{"compound": "BaYPd8B2", "space_group": "#191", "method": "r2SCAN", "shortest Pd–B distance [Å]": 2.16, "smallest palladium–palladium separation d_min [Å]": 2.75, "shortest Y–Pd distance [Å]": 3.11, "shortest Ba–Pd distance [Å]": 3.17}